Computed values

An Y-on-Ce substitution (Y(Ce)) in ceria (CeO2) (Fm-3m, #225) was studied in DD-RSH-CAM (remark: further charges may be stable), where its transition level above valence band (+2/+1) equals 1.51 eV, its transition level below conduction band (+2/+1) equals 3.44 eV, its transition level above valence band (+1/-1) equals 1.63 eV and its transition level below conduction band (+1/-1) equals 3.32 eV.

Within HSE, an Al-on-Zn substitution (Al(Zn)) in ZnCdMg6O8 (P4/mmm, #123) (remark: further charges may be stable) is found to have a transition level above valence band (+1/0) of 2.94 eV and a transition level below conduction band (+1/0) of 0.02 eV.

Within HSE, a Li-on-Be substitution (Li(Be)) in Be2Si2As3P (C2, #5) is found to have a transition level above valence band (0/-1) of 0.05 eV and a transition level below conduction band (0/-1) of 1.56 eV.

Within r2SCAN+rVV10 with HSE06 band edges, a Sr-on-Rb substitution (Sr(Rb)) in hexagonal Rb3Sb (P63/mmc, #194) (on the 2b lattice site at 0, 0, 0.25) is found to have a transition level above valence band (+1/0) of 0.63 eV and a transition level below conduction band (+1/0) of 0.02 eV.

Mg on Zr's site next to Si on Zr's site in monoclinic ZrO2 (P21/c) was studied in PBE0 (remark: the host may rearrange around Mg_Zr–Si_Zr(0)), where its transition level above valence band (0/-2) equals 1.97 eV.

An Al-on-Ge substitution (Al(Ge)) in Ag2GeTe2S (Cmc21, #36) was studied in HSE, where its transition level above valence band (0/-1) equals 0.05 eV and its transition level below conduction band (0/-1) equals 0.63 eV.

Within HSE, a Cl-on-F substitution (Cl(F)) in cotunnite-type CaF2 (Wyckoff 4c, x = 0.48, y = 0.25, z = 0.84) (remark: further charges may be stable) is found to have a transition level above valence band (+4/+2) of 0.06 eV, a transition level below conduction band (+4/+2) of 9.96 eV, a transition level above valence band (+2/0) of 1.63 eV and a transition level below conduction band (+2/0) of 8.39 eV.

A Cd vacancy defect (Vac(Cd)) in ordered Hg0.5Cd0.5Te (P3m1, #156) was studied in HSE (remark: further charges may be stable), where its transition level above valence band (+2/-2) equals 0.26 eV and its transition level below conduction band (+2/-2) equals 0.35 eV.